DFT results

| formula | system | functional | shortest adsorbate-surface O(ads)···Cl(surf) contact (non-bonded) [Å] | largest change in d(S–O) from the free to the adsorbed molecule [Å] |
|---|---|---|---|---|
| MeSO3H adsorbed on Si(100)-(2×1), with one Cl on each dimer atom | coverage 0.85 per nm², intact | r2SCAN+rVV10 | 3.16 | 0.010 |